{"compound": "Si(001)-(2×1) slab with the remaining surface sites passivated by hydrogen", "system": "band of the symmetric Si-H stretch of SiH3 bonded to Ge (2 modes per cell) at the reacting site after the step Si2H6(g) → SiH3* + SiH3* (at the two atoms of one dimer (bare Ge and bare Ge)), A_cell = 2.4 nm²", "method": "r²SCAN+rVV10", "remark": "the product may have lower forms", "harmonic wavenumber (intensity-weighted mean) [cm-1]": 2201, "anharmonic wavenumber (Morse estimate) [cm-1]": 2124, "harmonic wavenumber with D in place of H [cm-1]": 1566}
{"compound": "a-SiO2 (4.1 OH/nm²)", "system": "band of the rock of CH3 bonded to Si (the 2nd highest in wavenumber of 3 such; one mode per cell) at the reacting site before the step O-H* + O-SiMe2(NMe2)* → (O)2SiMe2* + HNMe2 (earlier: SiMe2(NMe2)2 binds at O-H and loses NMe2 as HNMe2), A_cell = 1.5 nm²", "method": "rev-vdW-DF2", "remark": "such values missed their lab check in r2SCAN+rVV10; one small patch, and a learned potential made the glass", "harmonic wavenumber [cm-1]": 728}